Simulation summary

Ti on Si's site next to interstitial C in 4H-SiC (space group P63mc) (in its lowest form at each charge) was studied in HSE06 (remark: not checked against measurements), where its defect level E(+2/0) − Ev, hydrostatic strain with ΔV/V₀ = -1.5% equals 1.043 eV, its defect level E(+2/0) − Ev, hydrostatic strain with ΔV/V₀ = +1.5% equals 1.026 eV, its (+2/0) charge transition level above the VBM at -2% biaxial strain in the (001) plane equals 0.969 eV, its (+2/0) charge transition level above the VBM at +2% biaxial strain in the (001) plane equals 0.963 eV, its defect level E(+2/0) − Ev in the most stable orientation, uniaxially stressed along [100] to -1% strain equals 0.936 eV and its defect level E(+2/0) − Ev in the most stable orientation, uniaxially stressed along [100] to +1% strain equals 0.987 eV. the gas-phase ligand-exchange reaction SiF₄ + AlI₃ → SiF₃I + AlFI₂ was studied in transition-state theory with Eckart tunneling on PBE0-D3(BJ)//ωB97X-D3(BJ) (remark: not checked against measurements), where its decadic logarithm of the reaction rate constant in cm³ per molecule per second at 100 °C in the high-pressure limit equals -20.4, its decadic logarithm of the reaction rate constant in cm³ per molecule per second at 200 °C in the high-pressure limit equals -19.1, its decadic logarithm of the reaction rate constant in cm³ per molecule per second at 300 °C in the high-pressure limit equals -18.3 and its decadic logarithm of the reaction rate constant in cm³ per molecule per second at 400 °C in the high-pressure limit equals -17.7. cubic ZnS (F-43m) with Cl on 3.12% of the S sites (8.0×10²⁰ cm⁻³) (periodic array of neutral dopants, at the undoped r2SCAN lattice, no spin-orbit coupling) was studied in r²SCAN (remark: not checked against measurements), where its number of conduction electrons per impurity atom equals 1. gaseous Mg(OH)(Me-amd) (name: (N,N'-dimethylacetamidinato)(hydroxo)magnesium) was studied in binary-encounter-Bethe (BEB) theory on Hartree-Fock orbitals with an ωB97M-V threshold (remark: not checked against measurements), where its σ_ion (total, electron impact, 8 eV) equals 0.0333 Å², its σ_ion (total, electron impact, 10 eV) equals 0.429 Å², its σ_ion (total, electron impact, 12 eV) equals 0.922 Å², its σ_ion (total, electron impact, 15 eV) equals 2.44 Å², its σ_ion (total, electron impact, 20 eV) equals 6.06 Å² and its σ_ion (total, electron impact, 30 eV) equals 11.7 Å². Within rev-vdW-DF2, the band of the antisymmetric N-H stretch of hydrogen-bonded NH2 bonded to Hf and Si (one mode per cell) at the reacting site before the step N-H* + N-HfCl3* → (N)2HfCl2* + HCl (earlier: HfCl4 binds at N-H and loses Cl as HCl) on β-Si3N4(0001) with 6.0 NH2 and 6.0 NH per nm² (1.5 nm² cell) (remark: not checked against measurements) is found to have a per-cell infrared absorption intensity for light polarized normal to the surface of 24 km/mol. Within B2GP-PLYP-D3(BJ)//ωB97X-D3(BJ), the gas-phase dissociative ionization e⁻ + LaH(iPr)2 → LaH(iPr)⁺ + iPr + 2 e⁻ (remark: not checked against measurements) is found to have a thermodynamic threshold energy at 0 K of 7.47 eV. Within HSE06, the (Sn_Si + Se_Si) complex in diamond cubic Si (space group Fd3̄m) (charge +1, spin 1/2, about C3v symmetry, nucleus: Si with 4 Si at 2.35 to 2.36 Å, 5.81 Å from the atom with the most spin, mean of 3 alike) (remark: probably depends on the cell's size; the isotropic part lacks core polarization) is found to have a ²⁹Si principal hyperfine coupling constant (smallest in magnitude) of -13.6 MHz, a ²⁹Si principal hyperfine coupling constant (intermediate in magnitude) of -13.6 MHz and a largest-magnitude principal component of A(²⁹Si) of -14.7 MHz. The band of the antisymmetric deformation of CH3 bonded to three Ru (2 modes per cell) at the reacting site after the step InMe3 → InMe2* + Me* on bare (0001)-oriented Ru (cell area 1.0 nm²) was studied in PBEsol (remark: such values missed their lab check in r2SCAN+rVV10; the product may have lower forms), where its harmonic freq. (intensity-weighted avg.) equals 1221 cm-1. the reaction Rh(MeCp)(chd)* → Rh(MeCp)* + chd* on Rh(100) (chd: 1,3-cyclohexadiene) was studied in harmonic transition-state theory on RPBE//rev-vdW-DF2 (remark: an adsorbed state has a lower form, perhaps behind a barrier; the path may rise further; only an estimate, as no saddle converged; the reactant is unbound in this method, so this means little), where its 200 °C forward rate constant, log10(k/s⁻¹) equals 1.7, its 300 °C forward rate constant, log10(k/s⁻¹) equals 3.6 and its 400 °C forward rate constant, log10(k/s⁻¹) equals 4.9. One impact of a neutral 50 eV Ar atom on AlN(0001) surface with NH₂ on 75 % of the outermost Al atoms and NH₃ on the remaining 25 % (polar angle 0°, incoming line 0.88 Å from H (0.5 Å above top) and 0.77 Å from H (0.3 Å above top), 0 K substrate, depths below the host's highest atom, negative above it) was studied in r²SCAN molecular dynamics (remark: one trajectory, not a mean), where its net potential-energy increase ΔEp after 27.8 fs equals 19.52 eV, its net potential-energy increase ΔEp after 38 fs equals 26.76 eV, its net potential-energy increase ΔEp after 64.9 fs equals 34.30 eV, its net potential-energy increase ΔEp after 136.7 fs equals 25.92 eV, its net potential-energy increase ΔEp after 182.7 fs equals 24.56 eV and its net potential-energy increase ΔEp after 210.2 fs equals 23.90 eV. An O atom (bonded to 1 In, 1 Ga and 1 Zn at 1.84 to 2.17 Å) in amorphous In-Ga-Zn oxide (In:Ga:Zn = 2:1:2) (defect-free, quenched sample 6) was studied in LAK on r²SCAN geometries (remark: such values missed their lab check; a learned potential made the glass), where its C_Q (e²qQ/h) of ¹⁷O equals 4.51 MHz. Within PBEsol, monoclinic (P21/c) Hf0.5Zr0.5O2 with Se on 1.56% of the anion sites (stress-free, one quasi-random Hf16Zr16O63Se cell) (remark: not checked against measurements) is found to have a ⟨ε∞⟩ of 5.32. the product complex of the gas-phase protolysis Co(acac)2 + HI → Co(acac)I + Hacac (quartet; Hacac: acetylacetone (enol), acac: acetylacetonate) was studied in ωB97X-D3(BJ), where its H–O distance (bond formed in the reaction) equals 1.00 Å and its Mayer bond order of the H–O bond formed in the reaction equals 0.90. polar orthorhombic (Pca21) Hf0.5Zr0.5O2 with Zn on 3.12% of the cation sites and compensating vacancies on 1.56% of the O sites ((001) film at -2% biaxial strain, one quasi-random Zr16Hf15ZnO63 cell, uniform polarization reversal with the polar and spacer layers swapping roles) was studied in r²SCAN (remark: not checked against measurements), where its activation barrier for ferroelectric switching equals 63.3 meV per formula unit, its energy of the polarization-reversed state with respect to the starting state, for a fixed dopant arrangement equals 23.7 meV per formula unit and its half the switched polarization along c equals 55.1 μC/cm². Within PBEsol, H diffusion along the coincidence interface of Ru(0001) with TiN(001) (16:11 heterointerface supercell, azimuthal angle 4.3°, misfit strain of 3.1% and -0.2% accommodated in TiN) (remark: the same calculation in r2SCAN missed its lab check; an idealized interface) is found to have a ΔE_seg (reference: most stable solute site in bulk Ru, negative = segregation favored) of -0.14 eV. Ni2 supported on trimethylsilylated α-cristobalite SiO₂(101) with OSiMe3 and OH surface densities of 2.4 and 2.4 nm⁻², respectively (lowest-energy geometry found, no chemical reaction with the support) was studied in HSE06+D3(BJ)//r²SCAN+rVV10 (remark: the same calculation in r2SCAN+rVV10 missed its lab check; may include a change of the surface itself; an atom lies within the surface; rests on an intact structure that is metastable against reacting with the surface), where its average adatom–adatom binding energy per atom of the cluster, isolated-adatom reference (positive = attractive) equals 0.60 eV and its detachment energy of one atom to an isolated adatom equals 1.21 eV.